Computed values

[r²SCAN] Mg3MoN4 in P63mc, (10-10) surface: γ_surf = 1.18 J m-2
[r²SCAN] CuAl2PN4 in Pmn2_1, orthorhombic: atomic volume = 10.0 Å3/atom
[r²SCAN+U+rVV10] Bi2NiO5 in P-1, triclinic: formation enthalpy = -1.17 eV/atom
[r²SCAN+rVV10] Ti2TaNb7Te16 in P-6m2, hexagonal: theoretical density = 7.40 g/cm³, formation energy ΔEcp relative to the most competing phases = 2 meV atom⁻¹, cohesive energy (E_coh) = 4.68 eV/atom, density of states at the Fermi level = 0.37 per eV per atom
[r²SCAN] BaY3InSi2 in Pnma, orthorhombic: theoretical density = 4.92 g/cm³, formation energy ΔEcp relative to the most competing phases = 114 meV atom⁻¹, cohesive energy (E_coh) = 4.36 eV/atom, density of states at the Fermi level = 0.67 per eV per atom
[r²SCAN+rVV10] MoNSeO7 in P-1: formation enthalpy = -1.10 eV/atom
[r²SCAN+U] NiSiO4 in P1: theoretical density = 3.45 g/cm³, formation energy ΔEcp relative to the most competing phases = 17 meV atom⁻¹, density of states at the Fermi level = 0.06 per eV per atom
[r²SCAN+rVV10] NiAlAsSe in R-3m, rhombohedral: net spin moment = 0.00 μB per atom